InAlSe3 (space group Cmc21) / N12 / theoretical largest energy gap near the Fermi level 1.099 eV / theoretical gap between the highest occupied and lowest unoccupied levels 1.099 eV
SnClI (space group Pnma), neutral Sn vacancy, 24-atom cell / DFT-LDA / theoretical largest energy gap near the Fermi level 1.206 eV / theoretical gap between the highest occupied and lowest unoccupied levels 0.938 eV